DFT results

- amorphous La2O3 film on amorphous HfO2, Hf atom (bonded to 6 O at 1.96 to 2.42 Å; 0.4 Å into the amorphous La2O3 from the interface) in a stack: PBEsol ΔSCF on HSE06 geometries (remark: atoms' shifts narrowly missed their lab check; one small model of the interface; the frozen core made Hf's shifts 21% too large in test molecules; includes this model's interface dipole) Hf 4f XPS peak shift towards higher binding energy from the average position inside the amorphous HfO2 -0.73 eV, initial-state Hf 4f core-level shift with respect to the average line position inside the a-HfO2 -0.78 eV, final-state (relaxation) component of the Hf 4f chemical shift referenced to the mean peak position inside the amorphous HfO2 0.05 eV
- an NbOI2-type monolayer of NbOI2, at +2% strain along the metal-oxygen chain axis with the other axis held, relaxed from a polar start: HSE06 on r2SCAN+rVV10 geometries (remark: not checked against measurements) in-plane 2D electric polarization 169 pC/m, mean effective charge of a metal cation over its polar off-centre shift 8.6 e